{"formula": "Li2CdSnTeSe3", "sg": "Cm", "xc": "HSE06 hybrid DFT", "calculated band gap [eV]": 1.85}
{"formula": "Ca2MgSbBi", "sg": "Cmc21", "xc": "r2SCAN meta-GGA", "calculated band gap [eV]": 0.70}
{"formula": "BaAsO3", "sg": "R3m", "xc": "HSE06 hybrid DFT", "remark": "doubtful: two programs disagree under PBEsol", "calculated band gap [eV]": 2.94}
{"formula": "GaAl2As2P", "sg": "I-4m2", "xc": "DFT-LDA", "calculated band gap [eV]": 1.35}